Simulation summary

We ran DFT-PBEsol on gamma-Zn3P2O8 (+1% [010] uniaxial strain) and found that its hole conductivity effective mass (directional harmonic mean) is 2.148 mₑ, its strain energy is 0.152 meV atom⁻¹ and its uniaxial stress (+ tensile, − compressive) is 0.587 GPa.
We ran DFT-PBE on rhombohedral ordered Si0.5Ge0.5 (space group R-3m) and found that its elastic stiffness c33 is 162.9 GPa and its elastic stiffness c44 is 49.55 GPa.
We ran DFT-PBEsol on rhombohedral chromium(III) borate (space group R-3c) (magnetic ordering: ferromagnetic) and found that its total magnetic moment per atom is 0.6 μB/atom.
When Sc2AlIn3N6 (space group P1) is calculated with DFT-PBE, the lattice parameter a is 6.019 Å, the length of lattice vector b is 6.028 Å, the cell length c is 6.527 Å, the crystal density is 5.188 g cm⁻³, the average nearest-neighbor distance ⟨dNN⟩ is 2.037 Å and the shortest In–neighbor distance in the first coordination shell is 2.141 Å.
When a sheet of chromium(III) oxychloride is calculated with DFT-PBEsol, the E_vac − E_CBM is 4.9 eV.
We ran PBE+D3(BJ) on hexagonal tantalum diselenide (space group P63/mmc) (lattice fixed to that of TaS2) and found that its density of states N(E) averaged over approximately EF ± 0.2 eV is 0.643 states/eV per atom, its Drude ħω_p (rms average over x, y and z) is 3.599 eV, its intraband plasma energy for polarisation parallel to the basal plane is 4.031 eV, its intraband plasma energy for polarisation parallel to the c axis is 2.523 eV, its (ρλ)_avg over directions is 14.65 10⁻¹⁶ Ω m² and its (ρλ)_ab is 11.69 10⁻¹⁶ Ω m².
We ran MACE-MPA-0 (machine-learned potential) on hexagonal W3Mn3Pt2 (space group P-6m2) and found that its bulk modulus B0 is 189 GPa.
When Ga4Se3S (space group P3m1) is calculated with r2SCAN+D3(BJ), the lattice parameter a is 3.710 Å, the cell length c is 31.85 Å, the crystal density is 4.792 g cm⁻³, the average nearest-neighbor distance ⟨dNN⟩ is 2.418 Å, the shortest Se–neighbor distance in the first coordination shell is 2.443 Å and the longest Se bond length in the first coordination shell is 2.444 Å.